DFT results

Within PBEsol, Rh₂CaC₂ (No. 70) is found to have a volume of 13 Å3/atom.

Cr3WSb8 (P422) (-1.2% biaxial strain in the (110) plane) was studied in PET-OMat-S (machine-learned potential), where its strain energy per atom equals 4.969 meV/atom and its mean in-plane stress (negative in compression) equals -3.122 GPa.